Formula	Symmetry	Method	Hole deformation potential [eV]
tetragonal AgCuZnSiSe4	I-4	strained cells' levels (r2SCAN, without spin-orbit coupling)	2.1